{"compound": "NaMo3Se3", "space_group": "P63/m", "method": "PW91", "computed VBM–CBM gap [eV]": 0.00}